Computed values

GGA-PBEsol predicts that the (11-20) facet of In3PAs2 (P3m1) (8.5 Å slab) has an ionisation energy of 5.0 eV.
PBE+D3(BJ) gives a two-dimensional crystal of HfVS4 (C2/m) (thickness 1 layer) (remark: doubtful: the k-mesh, or the interpolation on it, may be too coarse) a DOS within ~0.2 eV of EF of 0.459 states/eV per atom.
HSE06@PBE predicts that a two-dimensional crystal of SnGeSeTe (Pmc21) (4 layers thick) has a calculated minimum direct band gap of 1.171 eV.
GGA-PBEsol gives the (110) surface of PdSe2 (Pa-3) (4.5 Å film) an ionisation energy of 5.1 eV.
r2SCAN+D4 predicts that a C atom occupying a N lattice site in GaAlNAs (Pmm2) (doped with 12.5% carbon) has a DOS within ~0.4 eV of EF of 0.142 states/eV per atom.
r2SCAN meta-GGA gives Zr substituting for Hf in HfNb3C4 (R-3m) (1 in 4) an a of 3.196 Å, a unit-cell parameter c of 31.34 Å, an average distance from the dopant site to its 6 nearest neighbors of 2.308 Å and a relative change in volume per atom of 0.307 %.
r2SCAN meta-GGA predicts that the (010) facet of MnCoSi (Pnma) (5.3 Å slab) (remark: doubtful) has a work function of 4.7 eV.
GGA-PBE gives TiAlSi (Pm) (remark: doubtful: it includes the strain energy of another functional's geometry) an alloy formation enthalpy from the Cmcm parent compounds TiSi2 and TiAl2 of -26.09 meV/atom.
GGA-PBE predicts that the (110) facet of Ti2CN (P4/mmm) (6.4 Å slab) has a γ_surf of 1.4 J m⁻².
r2SCAN meta-GGA predicts that rhombohedral FeF3 (R-3c) (remark: not the ground state) has a calculated largest gap near EF of 1.434 eV and a calculated HOMO-LUMO energy gap ΔEHL of 1.434 eV.
GGA-PBEsol predicts that the (11-20) facet of 9R-zinc(II) sulfide (7.6 Å slab) has an avg. NN distance rNN of 2.261 Å, a height difference between the highest and lowest nuclei in the film of 6.035 Å and a smallest interatomic separation of 2.236 Å.
r2SCAN meta-GGA gives a neutral Y vacancy defect (14-fold site) in Y3Au2 (P4/mbm) (30-atom supercell, Au-rich conditions) (remark: doubtful: it includes the strain energy of another functional's geometry) an energy of formation of 0.1 eV.
GGA-PBEsol predicts that the (001) facet of scheelite-type AgO4I (11.7 Å slab) has an avg. NN distance rNN of 1.904 Å, a height difference between the highest and lowest nuclei in the film of 10.87 Å and a smallest interatomic separation of 1.791 Å.
HSE06@PBE gives ordered Cd0.5Hg0.5S (P3m1) a calculated minimum direct band gap of 1.029 eV.
GGA-PBE gives ordered NaBr0.25Cl0.75 (Pm-3m) a Hill shear modulus of 13.52 GPa, a Hill-averaged Young's modulus of 33.87 GPa, a highest Gamma-point phonon wavenumber of the calculated cell of 181.4 cm^-1, an alloy formation enthalpy from the Fm-3m parent compounds NaCl and NaBr of 9.179 meV/atom, an isotropic Poisson ratio (VRH) of 0.252 and a vL (polycrystal) of 4.128 km/s.
GGA-PBEsol predicts that the (111) surface of Zr3Al (Pm-3m) (5.0 Å film) has a calculated E_gap of 0.0 eV. Experiment gives bulk Zr3Al (Pm-3m) a band gap of 0 eV (a metal, no gap).
HSEsol gives a (101) surface slab of RbInTe2 (approximately 8 Å thick) an ionisation energy of 5.2 eV.
PBE+D3(BJ) predicts that neutral W on the Mo site (next to 6 S) in W2Mo2S7Se (Pm) (24 atoms per supercell) has a mean radial shift ⟨Δr⟩ of the defect's first neighbours (negative if inward) of 0.001 Å and a maximum host-atom displacement of 0.006 Å.
HSE06 hybrid DFT predicts that a (001) film of BaCl2 (about 9 Å thick, with I for the outermost Cl) has a calculated E_gap of 5.5 eV.
SevenNet-l3i5 (machine-learned potential) gives CoNi3O6 (R3) a bulk modulus B0 of 183 GPa.
GGA-PBEsol predicts that the (110) surface of FeCo2NiB2 (Fmm2) (5.4 Å film) has a γ_surf of 2.8 J m⁻².
HSE06 hybrid DFT gives the (11-20) facet of CdMnTe2 (P3m1) (6.8 Å slab) (remark: not the ground state) an electron affinity of 3.5 eV.
GGA-PBE gives a Hg atom occupying an In lattice site in 3R-copper indium oxide (1/7 substitution) a total spin magnetic moment of the cell of 0.999 μ_B and a highest spin moment of any atom of 0.114 μ_B.
revTPSS predicts that RhCuAg2 (Cmmm) has a DOS within ~0.4 eV of EF of 0.653 states/eV per atom.